Simulation summary

Task: estimate the PBEsol result for SnGeSi [P-3m1] (+3.6% shear strain between [11-20] and [1-100]).
Answer: calculated VBM–CBM gap 0.00 eV

Q: What does rVV10 give for Al1 Cl3 [R-3] (at 3 gigapascals) (remark: without LO-TO splitting)?
A: The highest optical phonon frequency at Γ is 433 cm-1.

Q: What does PBEsol give for Ge1 Ru5 [P2/m] (remark: doubtful: it relaxed to a cell whose proportions differ from the given one's by over 8%)?
A: The B_0 is 282 GPa.

Task: estimate the r2SCAN result for Be1 Cd1 Hg2 Te4 [I-4].
Answer: cell volume per atom 31.6 Å3/atom

Task: estimate the PBEsol result for Cs5H4F [R-3m].
Answer: orientationally averaged effective hole mass (harmonic average) 1.007 mₑ, modulus of rigidity (Hill average) 8.06 GPa, Young's modulus E in the Hill approximation 19.82 GPa, C11 22.25 GPa and C12 6.13 GPa

Q: What does HSE06 give for ordered LiCl0.75Br0.25 [Pm-3m] ((001) in-plane biaxial strain of +2.4%)?
A: The minimum optical phonon frequency ω_min at the Γ point (imaginary modes negative) is -47.45 cm-1.

Task: estimate the HSE12s result for Au1 Ca2 Pd1 [P4/mmm].
Answer: cell volume per atom 23.5 Å3/atom

Task: estimate the rev-vdW-DF2 result for Sn2PtS6 [P-3m1] (remark: without LO-TO splitting).
Answer: highest optical phonon frequency at Γ 344 cm-1

Q: What does rigid-ion Morse (force field) give for O4 Si1 Ti1 [I-4] (remark: without LO-TO splitting)?
A: The highest optical phonon frequency at Γ is 1057 cm-1.

Task: estimate the PBEsol result for ordered Sr0.5Ca0.5Cu [Fm-3m].
Answer: formation enthalpy 0.07 eV/atom

Task: estimate the PBEsol result for Ga3 V1 Zn3 [R-3m].
Answer: B_0 106 GPa

Q: What does PBEsol give for CaYLiS3 [C2/m]?
A: The static relative permittivity is 16.9.

Q: What does r2SCAN give for Cd4S3Se [I4/mmm] (+1% uniaxial strain along [100])?
A: The unit cell dimension c is 10.98 Å, the theoretical density is 6.161 g/cm^3, the average distance from each atom to its closest neighbor is 2.720 Å, the shortest Cd–neighbor distance in the first coordination shell is 2.675 Å, the maximum first-shell bond length around cadmium is 2.818 Å and the ⟨ε_⊥⟩ is -0.273 %.

Task: estimate the r2SCAN result for H1 Na1 S1 [I4/m] ((001) in-plane biaxial strain of +1.2%) (remark: without LO-TO splitting).
Answer: highest optical phonon frequency at Γ 2543 cm-1

Task: estimate the PBEsol result for CaSiTeO6 [P312].
Answer: C33 140.6 GPa, C44 49.71 GPa, ν_VRH 0.271, polycrystalline longitudinal elastic wave velocity v_l 6.818 km/s, transverse acoustic velocity v_T in polycrystalline form 3.820 km/s and Debye temperature Θ_D from the average sound velocity 555.4 K

Task: estimate the PBEsol result for Cd1 Mg1 Te4 Zn2 [P-42m].
Answer: formation enthalpy -0.49 eV/atom